Calculated properties

wurtzite BP (biaxially strained by -0.5% in the (0001) plane) was studied in SCAN, where its wavenumber of the lowest-lying optical phonon at the Brillouin zone centre (negative if imaginary) equals 243.5 1/cm.